Computed values

| Formula | Space group | System | Functional | Remark | Highest Γ-point phonon frequency [cm⁻¹] |
|---|---|---|---|---|---|
| Sr2TeI2 | R-3m | - | vdW-DF-cx | without LO-TO splitting | 160 |
| GePb5C5Sn | Pmm2 | - | SevenNet-l3i5 (machine-learned potential) | without LO-TO splitting | 553 |
| Au4MnNiGe2S8 | Amm2 | - | PET-OMat-S (machine-learned potential) | without LO-TO splitting | 327 |
| PdMn2B | Cmcm | - | PET-OMat-S (machine-learned potential) | not the ground state; without LO-TO splitting | 521 |
| C12H8AgN5O3 | C2 | at 2 GPa | r²SCAN+D3(BJ) | without LO-TO splitting | 3250 |
| ordered Cs0.5K0.5GeBi | P3m1 | - | PBEsol | without LO-TO splitting | 188 |
| Ag2ZrSe3 | Cmc21 | - | MACE-MPA-0 (machine-learned potential) | without LO-TO splitting | 254 |
| MgCrRh2 | P4/mmm | - | HSE06 | without LO-TO splitting | 321 |
| Co3PtCu | R3m | - | EAM (force field) | without LO-TO splitting | 288 |
| TeAsI | P3m1 | - | vdW-DF3-opt1 | without LO-TO splitting | 213 |
| MnRuFeAl | F-43m | - | PBEsol | not the ground state; without LO-TO splitting | 363 |
| BaHfAs2 | P6_3/mmc | - | SevenNet-l3i5 (machine-learned potential) | without LO-TO splitting | 179 |
| KLiWO4 | I-4 | - | PBEsol | without LO-TO splitting | 934 |
| Ti6CO2 | P-31m | - | PBEsol | without LO-TO splitting | 648 |
| ZrPtGe2 | P4/nmm | - | MACE-MPA-0 (machine-learned potential) | without LO-TO splitting | 218 |
| YAgAl | Imm2 | - | PET-OMat-S (machine-learned potential) | without LO-TO splitting | 295 |